Mg$_4$Zn$_3$O$_7$ (magnesium zinc oxide) [I4/mmm], -3% biaxial strain parallel to (001); PET-OMat-S (machine-learned potential); volume 10 Å³ per atom
Sr$_2$MgCdAl$_8$ intermetallic [Immm]; SevenNet-l3i5 (machine-learned potential); volume 23 Å³ per atom
InPS$_3$ [Cmc2$_1$]; DD-r2SCANH+SOC; theoretical band gap 0.9 eV
Co$_2$AgSn$_4$ intermetallic [R-3m]; LDA; energy of formation -0.1 eV per atom
CsK$_2$Tl$_3$I$_6$ (cesium potassium thallium iodide) [Cm]; MACE-MPA-0 (machine-learned potential); bulk modulus 11 GPa
Ca$_2$O$_2$Cl$_3$ [C2/m], uniaxial strain ∥ [100]: -1%; r2SCAN; lowest optical phonon at the zone centre (negative if imaginary) 94.71 cm⁻¹
CaLaRu$_2$Sn$_2$ intermetallic [P4mm]; MACE-MPA-0 (machine-learned potential); shear modulus (Hill average) 29.07 GPa; Young's modulus (Hill average) 74.91 GPa; elastic constant C11 106.2 GPa; elastic constant C12 48.61 GPa; elastic constant C13 36.39 GPa; elastic constant C33 83.19 GPa
Au$_2$AgCu$_2$Sn intermetallic [P-4m2]; PET-OMat-S (machine-learned potential); lowest optical phonon at the zone centre (negative if imaginary) 51.79 cm⁻¹
As$_2$S$_2$Se [R-3m], at the lattice parameters of Sb$_2$S$_2$Se; vdW-DF-cx; theoretical band gap 0.3 eV [experiment: unstrained As2S2Se (amorphous): optical gap 1.79 eV (298 K, photon energy where absorption coefficient is about 8 cm-1, optical transmission)]
Cs$_2$LaBiS$_4$ (cesium lanthanum bismuth sulfide) [P2/m]; r2SCAN+D4; mean electron mass 0.41 electron masses
TiMoRu$_2$ intermetallic [Cmcm]; LDA; density of states within about 0.2 eV of the Fermi level 0.910 states/eV per atom
Be2SeTe [I-42d]; PET-OMAD-S (machine-learned potential); volume 19 Å³ per atom
Ru$_5$Ni intermetallic [P-6m2], uniaxial strain ∥ [1-100]: +2.4%; PBEsol; density of states within about 0.2 eV of the Fermi level 0.964 states/eV per atom; energy relative to the unstrained cell 10.29 meV/atom; uniaxial stress, positive in tension 10.56 GPa
Rb2KAu3Bi2 [R-3m]; vdW-DF-cx; hole mass (harmonic mean over directions) 0.415 m_e
In$_2$Al$_3$P$_4$Sb [R3m]; HSE06; lowest optical phonon at the zone centre (negative if imaginary) 44.38 cm⁻¹
Y$_2$HfNiCu$_2$Al$_3$ [Amm2]; SevenNet-l3i5 (machine-learned potential); energy of formation -0.5 eV per atom